Crystal & Space group & Case & Functional & Remark & Result \\
\hline
cubic Sr3MgO4 & Pm-3m & - & r2SCAN meta-GGA & - & volume 15.8 Å^3/atom \\
V2MoNi & P4/mmm & at 6 GPa & DFT (PBEsol) & - & volume 12.6 Å^3/atom \\
tetragonal MnPt3Ni4 & P4/mmm & +0.5% biaxial strain in the (001) plane & PET-OMat-S (machine-learned potential) & not the ground state & strain energy per atom 0.425 meV per atom; average in-plane normal stress (+ tensile, − compressive) 1.067 GPa \\
cubic MoCo4Pt & F-43m & +3% biaxial strain in the (001) plane & DFT (PBEsol) & - & volume 12.0 Å^3/atom \\